Computed values

1. AlI$_3$(ads) → AlI$_2$(ads) + I(ads) on the Mo(111) surface: rev-vdW-DF2 (remark: this method missed its lab check; it probably has a faster way to split) activation barrier from the adsorbed reactant 0.06 eV, energy of the transition state relative to the gas-phase reactant -4.58 eV